Simulation summary

formula	space group	system	theory	result
BiCuSeO	P4/nmm	pressure: 10 GPa	PET-OMat-S (machine-learned potential)	cell volume per atom 15.9 Å^3/atom
GaAlNP	Pmc21	-	DFT-PBE	cell volume per atom 15.4 Å^3/atom
Cd2GeSiO6	R3	-	DFT (LDA)	calculated band-gap energy 2.14 eV
SrSnNbTiO6	F-43m	-0.75% (001) biaxial strain	WC	average DOS within approximately ±0.2 eV of the Fermi level 0.256 states/eV per atom
Pd3PtGe2V2	Pm	-	SevenNet-l3i5 (machine-learned potential)	ΔEf -0.34 eV per atom
Ge4S2SeTe	Cm	-	rev-vdW-DF2	ΔEf -0.25 eV per atom
InGa2Al3N6	Cm	-2.4% (010) biaxial strain	DFT-PBE	cell volume per atom 11.5 Å^3/atom
CuIn5Te8	C2	-	DFT-PBEsol	ΔEf -0.26 eV per atom